compound; system; method; force pulling the Ga back (at 224.17 fs) [eV/Å]
GaAs(100)-(2×2), ending in As-S pairs; recoil ejection of Ga from the surface, 0 K, 1.28 nm² cell, one trajectory: Ga kicked outward along the normal with 9.38 eV, 3 Ga-As and 1 Ga-S bonds to the surface, 1.50 Å below the topmost atom; r2SCAN molecular dynamics; 0.18